DFT results

Compound, Symmetry, Case, Method, Result
Al₂O₁₃Si₂Ti₃, P312, -, r²SCAN, enthalpy of formation -3.16 eV/atom
BiGaO₅Y₂, P6̄m2, -, r²SCAN, volume 15.0 Å^3/atom
BiLaPd₂SbSc, P4̄m2, "temperature: 300, bands: hse06", "Boltzmann transport at a constant relaxation time (r²SCAN's bands fitted to HSE06's, with spin-orbit coupling)", intrinsic (undoped) thermoelectric power at 300 K 27 μV K⁻¹
Ag2Pb2Te2S, R-3m, -, "Meep, on r²SCAN+rVV10 with the gap of HSE06", WGP ER (λ = 365 nm) 39.9 dB; WGP transmission T (λ = 365 nm) 64 %